Calculated properties

## W$_3$TaSi$_8$ [C2/m], [001], [010] shear strain component = +1.2%
r²SCAN results
density of states N(E) averaged over approximately E$_F$ ± 0.4 eV: 0.197 states/eV per atom
ΔE vs. the undeformed cell: 1.203 meV atom⁻¹
shear stress: 2.335 GPa

## Ta6IrRh [Pm-3], on the lattice of Mo6IrRh
HISS+SOC results
density of states N(E) averaged over approximately E$_F$ ± 0.2 eV: 0.271 states/eV per atom

## C$_6$H$_7$N$_3$O$_3$ [P2$_1$/c], +1.6% biaxial strain parallel to (001), zero out-of-plane strain
r2SCAN+D3(BJ) results
ΔE vs. the undeformed cell: 0.758 meV atom⁻¹
avg. in-plane stress (+ = tension): 0.835 GPa

## Ru$_9$O$_{10}$ [P$\bar{1}$]
r²SCAN results
density of states N(E) averaged over approximately E$_F$ ± 0.4 eV: 0.693 states/eV per atom

## Ni$_3$As$_2$O$_8$ [P$\bar{1}$]
HSE06 results
remark: doubtful: the run may have ended in a false, metastable or unconverged electronic or spin state
formation energy: -1.4 eV/atom
experiment: Ni3As2O8 (phase not stated): formation enthalpy -1849.3 kJ/mol (298.15 K)

## Co3Pd2 [P-3m1]
PET-OMat-S (machine-learned potential) results
cell volume per atom: 13 A^3/atom

## CaRb$_2$Se$_2$O$_8$ [R$\bar{3}$m]
HSE06+BSE results
electron–hole binding energy of the lowest direct excitonic state: 1.774 eV
index of refraction at 589 nm (excitons included): 1.744

## α-krypton difluoride, at 4 gigapascals
LDA results
CBM effective mass: 0.75 m0

## Zr6CuP2 [P-62m]
r²SCAN results
density of states N(E) averaged over approximately E$_F$ ± 0.2 eV: 0.871 states/eV per atom
modulus of rigidity (Hill average): 70.52 GPa
polycrystalline Young's modulus (Hill): 179.5 GPa
elastic constant C$_{11}$: 221.9 GPa
elastic constant C$_{12}$: 92.08 GPa
elastic constant C$_{13}$: 89.49 GPa

## HfCu$_2$SSe$_2$ [C2/m]
WC results
formation energy: -0.8 eV/atom

## Cr$_3$V$_3$Sb$_2$ [R32], at 10 gigapascals
r²SCAN results
volume change: -4.298 %

## GaMoOF$_2$ [P4/mmm]
PBEsol results
density of states N(E) averaged over approximately E$_F$ ± 0.2 eV: 0.601 states/eV per atom
near-E$_F$ spin polarization: -15.26 %

## Ag$_5$V [P2/m]
PBEsol results
density of states N(E) averaged over approximately E$_F$ ± 0.4 eV: 0.630 states/eV per atom
maximum site-projected spin moment: 2.511 μB

## Bi$_7$Al$_3$Tl$_2$In$_2$ [R3m]
r²SCAN results
density of states N(E) averaged over approximately E$_F$ ± 0.4 eV: 0.119 states/eV per atom

## PdCaBN [P4/nmm], (110) plane strained biaxially by +3%
SevenNet-l3i5 (machine-learned potential) results
ΔE vs. the undeformed cell: 15.68 meV atom⁻¹
avg. in-plane stress (+ = tension): 5.771 GPa

## C10H8 [P21/c], at 0.5 GPa
r2SCAN+D3(BJ) results
CBM effective mass: 3.13 m0

## Ti$_2$SrPbO$_6$ [P4/mmm]
optB88-vdW results
remark: doubtful
CBM effective mass: 0.62 m0

## Co$_2$TaY$_2$ [Immm], +3% biaxial strain parallel to (001), zero out-of-plane strain
r²SCAN results
density of states N(E) averaged over approximately E$_F$ ± 0.2 eV: 0.900 states/eV per atom
ΔE vs. the undeformed cell: 27.35 meV atom⁻¹
avg. in-plane stress (+ = tension): 7.006 GPa

## ordered Ge0.5Sn0.5Te0.25S0.25Se0.5 [Cm, #8], at 0.5 GPa
HSE06 results
calculated band gap: 0.7 eV

## Sr3Ag2Zn2Sb4 [P-3m1]
PBEsol results
formation energy: -0.6 eV/atom

## Sr5Bi2OS [P4/mmm]
HSE06 results
B$_0$: 42 GPa

## PtTiSnSe$_6$ [P$\bar{3}$1m]
PET-OMat-S (machine-learned potential) results
remark: doubtful: it includes the strain energy of another functional's geometry
energy relative to the ordered P312 structure: -27.98 meV atom⁻¹

## InNi$_2$La [Pmma]
MS-PBEl results
remark: doubtful: it includes the strain energy of another functional's geometry
formation energy: -0.4 eV/atom

## SnIn$_2$S [I$\bar{4}$2d]
PBEsol results
cell volume per atom: 31 A^3/atom